formula; space group; system; expt.; theory; remark; work function Φ [eV]
TiAu2; I4/mmm, #139; (001)-oriented surface, 16.9-Å-thick slab; -; DFT-PBEsol; -; 5.2
Pt2Mo-type VNi2; Immm; (001) surface, 11.1 Å film; -; DFT (LDA); -; 5.3
Hf2S2TeSe; -; two-dimensional (2D) nanosheet; -; PW91; doubtful; 4.9
MoReS4; Pmmn, #59; two-dimensional (2D) nanosheet, 4-layer stack; -; DFT-r2SCAN; -; 4.5
MoTe2 (molybdenum ditelluride); -; rhenium dopant on a molybdenum site in a sheet, x_Re = 25%; -; DFT-PBE; -; 3.8
ZrPtSi; Pnma, #62; (001)-oriented surface, 3.8-Å-thick slab; -; PW91; -; 3.3
MnAsO3; R3m, #160; (11-20)-oriented surface, 8.2-Å-thick slab; -; DFT-PBEsol; -; 5.3
CuO (cupric oxide); P42/mmc, #131; (101)-oriented surface, 10.3-Å-thick slab; CuO (C2/c): work function 5.34 eV (photoelectric threshold of semiconductor, surface possibly not fully clean); DFT (LDA); -; 5.9